crystal; functional; remark; mean phonon scattering rate at 300 K (1 THz) [ns⁻¹]; mean phonon scattering rate at 300 K (1.5 THz) [ns⁻¹]; mean phonon scattering rate at 300 K (2 THz) [ns⁻¹]; mean phonon scattering rate at 300 K (3 THz) [ns⁻¹]; mean phonon scattering rate at 300 K (4 THz) [ns⁻¹]; mean phonon scattering rate at 300 K (6 THz) [ns⁻¹]
hexagonal GaN; r²SCAN + 3- and 4-phonon and isotope scattering; not checked against measurements; 1.2; 2.2; 3.8; 12; 30; 27
zinc-blende AlP; PBEsol (partly with r²SCAN force constants) + 3- and 4-phonon and isotope scattering; not checked against measurements; 3.0; 5.9; 7.6; 37; 71; 87